First-principles data

We ran DFT-LDA on a 2D form of 1T-HfS2 [P-3m1] (2-layer stack) and found that its hole conductivity effective mass (directional harmonic mean) is 0.248 m₀.
When orthorhombic ordered GeS0.5Se0.5 [Pmc21] is calculated with DFT-LDA, the hole conductivity effective mass (directional harmonic mean) is 0.433 m₀.
When K9Te3H2F [P-3m1] is calculated with GGA-PBE, the hole conductivity effective mass (directional harmonic mean) is 0.869 m₀.
When a 2D form of trigonal CuI [P3m1] (1-layer) is calculated with PBEsol+D3(BJ), the hole conductivity effective mass (directional harmonic mean) is 0.513 m₀.
When Li4Al3GaO8 [P1] is calculated with GGA-PBEsol, the hole conductivity effective mass (directional harmonic mean) is 3.482 m₀ and the LiGaO2–LiAlO2 mixing energy (Pna21 endmembers as reference) is 1.869 meV per atom.
When rhombohedral ordered NaTa0.5Nb0.5O3 [R3] is calculated with GGA-PBE (remark: doubtful), the hole conductivity effective mass (directional harmonic mean) is 2.618 m₀.
We ran DFT-LDA on a sheet of LiO4I [I41/a] (5 layers) (remark: doubtful) and found that its hole conductivity effective mass (directional harmonic mean) is 3.353 m₀.
We ran DFT-LDA on rhombohedral Lu3AlO6 [R-3] and found that its hole conductivity effective mass (directional harmonic mean) is 1.956 m₀.
When LaBr2Cl [Pm] is calculated with GGA-PBEsol (remark: doubtful), the hole conductivity effective mass (directional harmonic mean) is 0.911 m₀.
We ran r²SCAN+D3(BJ) on a sheet of BiTeCl [P63mc] (3 layers) and found that its hole conductivity effective mass (directional harmonic mean) is 1.573 m₀.
When a 2D form of monoclinic ordered Mg0.5Zn0.5Cl2 [C2/m] (2-layer stack) is calculated with PBE+D3(BJ) (remark: doubtful), the hole conductivity effective mass (directional harmonic mean) is 1.041 m₀.
When a sheet of MoSeTe [R3m] (1 layer) is calculated with PBE+D3(BJ), the hole conductivity effective mass (directional harmonic mean) is 0.876 m₀.
When a 2D form of monoclinic AuAsP2Se7 [C2] (1-layer) is calculated with DFT-LDA (remark: doubtful), the hole conductivity effective mass (directional harmonic mean) is 0.608 m₀.
We ran PBE+D3(BJ) on a 2D form of 3R-MoSe2 (1-layer) and found that its hole conductivity effective mass (directional harmonic mean) is 0.665 m₀.
When hexagonal ordered In0.5Ga0.5S0.5Se0.5 [P63mc] is calculated with DFT-LDA, the hole conductivity effective mass (directional harmonic mean) is 0.224 m₀, the modulus of rigidity (Hill average) is 18.66 GPa, the VRH Young's modulus is 47.22 GPa, the stiffness matrix element C11 is 92.21 GPa and the stiffness matrix element C12 is 27.56 GPa.
When tetragonal Cd3F2Br4 [I4/mmm] is calculated with GGA-PBE (remark: doubtful), the hole conductivity effective mass (directional harmonic mean) is 1.513 m₀.